Computed values

trigonal InGaSc₂N₄ (#156) / PET-OMAD-S (machine-learned potential) / volume: 13.8 Å³ per atom
GeSb (P63/mmc) / DFT-r2SCAN / density of states at the Fermi level: 0.401 states/eV per atom / mean Fermi velocity: 8.949 10⁵ m/s
AlB2Sb2P (P3m1) / PW91 / density of states within about 0.4 eV of the Fermi level: 0.218 states/eV per atom
orthorhombic Hf₂ZrTiO₈ (#65), -2.4% (010) biaxial strain / DFT-PBEsol / lattice constant a: 6.575 Å / lattice constant b: 6.809 Å / lattice constant c: 6.152 Å / density: 7.525 g/cm³ / mean distance to the nearest neighbour: 1.987 Å / shortest distance from Zr to its first shell of neighbours: 2.058 Å